Simulation summary

Boltzmann transport at a constant relaxation time (r²SCAN's bands fitted to HSE06's, with spin-orbit coupling) gives IOCl in R-3 a peak thermoelectric power factor (PF) for electrons at 600 K with a constant relaxation time of 10 fs of 17.2 μW/(cm K²), a maximum n-type power factor along the best axis at 600 K (τ = 10 fs) of 17.9 μW/(cm K²), a p-type power factor maximised over carrier concentration at 600 K for a 10 fs scattering time of 11.5 μW/(cm K²), a peak thermoelectric power factor (PF) for holes along the most favourable axis at 600 K with a constant relaxation time of 10 fs of 24.4 μW/(cm K²), a conductivity mass for n-type doping of 10²¹ cm⁻³ at 600 K of 2.06 m₀ and a CRTA Seebeck coefficient α at an n-type doping level of 10²¹ cm⁻³ and 600 K of -84 uV/K.
r2SCAN gives SrMg2 Laves phase a volumetric mass density of 2.40 g/cc, an energy relative to competing phases of -40 meV per atom, a crystal binding energy relative to isolated atoms of 1.85 eV atom⁻¹ and a density of states at the Fermi level of 0.67 per eV per atom.
r2SCAN predicts that HfWC2 in P63/mmc has a volumetric mass density of 14.35 g/cc, an energy relative to competing phases of 17 meV per atom, a crystal binding energy relative to isolated atoms of 8.03 eV atom⁻¹ and a density of states at the Fermi level of 0.02 per eV per atom.
r²SCAN+U gives perovskite-type CuTa2O6 in Pmmm a ΔE_f of -2.7 eV atom⁻¹.
r2SCAN gives La2Ge3Te5Se5 in Pmn21 (wavelength: 633, thickness: 10) a color coordinate b* of -6, a C* value in CIELAB colour space of 7, a solar-weighted absorptance of a planar surface of 51 %, a visible light transmittance of a film 10 nm thick of 52 %, a spectral bandwidth of optical hyperbolicity of 1.40 eV and a polarization contrast in reflectance at 633 nm of 16 points.
r²SCAN+rVV10 gives Ga3AsSe2 in P3m1 a V/N of 24 Å3/atom.
DD-r²SCANH gives MgCN2 in R-3m a calculated band gap of 6.6 eV.
r²SCAN+U gives Rh3VO6 in R3 (temperature: 300) (remark: without scattering by spins) a lattice thermal conductivity along the most conductive direction at room temperature (BTE, r2SCAN+U) of 37.89 W/(m K), a r2SCAN+U BTE mean phonon thermal conductivity at room temperature neglecting phonon-isotope scattering of 37.05 W/(m K), a lattice thermal conductivity along the a axis at room temperature from the Boltzmann transport equation with r2SCAN+U of 36.61 W/(m K), a r2SCAN+U phonon thermal conductivity in the b direction at room temperature from the Boltzmann transport equation of 36.61 W/(m K) and a phonon thermal conductivity in the c direction at room temperature from the BTE with r2SCAN+U force constants of 37.89 W/(m K).
r²SCAN+U gives rhombohedral BiFeO3 a ΔE_f of -1.5 eV atom⁻¹.
r2SCAN predicts that BaSr3Cu2O6 in Pmm2 has a K_0 of 102 GPa.
r2SCAN predicts that Cu2AgP6 in P21/c has a total magnetic moment per atom of 0.0 Bohr magnetons per atom.
r2SCAN predicts that AcCdPO in P4/nmm has a K_0 of 69 GPa.
HSE06 predicts that DyBiO3 in R3c has a V/N of 16 Å3/atom.
HSE06 predicts that In3Ga3TeSe5Cl6 in P1 has a calculated band gap of 3.3 eV.
r2SCAN gives ZrTi3B8 in P6/mmm a K_0 of 255 GPa.
r²SCAN+U predicts that the (001) surface of KMnFeO4 in P21/m has a surface energy σ of 0.5 J m⁻².